First-principles data

| Crystal | Case | Functional | Remark | Zn 2p BE shift vs. mean Zn BE of the defect-free film [eV] |
|---|---|---|---|---|
| amorphous InGaZnO4 (cooled at 3 K/ps) | Zn atom (neighbours O at 2.01, 2.02, 2.36 and 2.50 Å; H at 1.53 Å; nearest metal Ga at 2.80 Å; 1.53 Å from the defect) at an O vacancy holding two H (charge 0; as two H on metals; the missing O was bonded to 2 In and 1 Ga; nearest metals Ga at 1.9 Å, In at 2.0 Å, In at 2.5 Å, Zn at 3.1 Å and Ga at 3.4 Å) | HSE06 ΔSCF on r²SCAN geometries | not checked against measurements; a learned potential made the glass | -0.15 |